Calculated properties

r2SCAN+U gives Bi₂CoO₆ (space group Pnnm, no. 58) a cell volume per atom of 13 Å^3/atom.
r2SCAN gives BaMgAuGa2 (space group Imm2) a cell volume per atom of 24 Å^3/atom.
r2SCAN+rVV10 predicts that Na3YTi2Te6 (space group C2/m) has a cell volume per atom of 28 Å^3/atom.
r2SCAN predicts that FrV₂S₄ (space group Pnnm, no. 58) has a cell volume per atom of 24 Å^3/atom.
r2SCAN gives Y₆Ga₂S₃ (space group C2/m, no. 12) a cell volume per atom of 25 Å^3/atom.
r2SCAN+U gives MnInZrF₇ (space group Cmcm, no. 63) a cell volume per atom of 15 Å^3/atom.
r2SCAN+U predicts that CsCaNpBr₆ (space group P3̄1c, no. 163) has a cell volume per atom of 44 Å^3/atom.
r2SCAN+rVV10 predicts that Ba₄AuAsO (space group Cmcm, no. 63) has a cell volume per atom of 33 Å^3/atom.